formula  space group  case  method  remark  formation energy [eV/atom]
Mg2Al2CdS6  C2/m  -  BEEF-vdW  -  -1.1
Y₄Ag₃Zn  P4/mmm  -  PBEsol  -  -0.3
Zr₂TiSe₃Te₃  P3m1  -  r²SCAN+rVV10  -  -1.2
Sn2SSe  P4/mmm  -  PBEsol  -  -0.4
TiNb₆Ge  Amm2  -  r2SCAN  -  -0.1
Y₂Mn₃CoSi₄  P4̄m2  -  TM  doubtful: it includes the strain energy of another functional's geometry  -0.8
Fe₈Au  Immm  ferromagnetic configuration  LDA  doubtful: it includes the strain energy of another functional's geometry  0.1
BiTaO₄ (bismuth tantalate)  Cmcm  -  r2SCAN  -  -2.2
CuCo2Al3  I4/mmm  -  r2SCAN  -  -0.4
BaNb₆O₁₆  Amm2  -  PBEsol  -  -2.8
AlHf₂NbO₈  I4̄m2  -  PBEsol  -  -3.0
HfNbO₄  I4̄m2  -  PBEsol  -  -3.0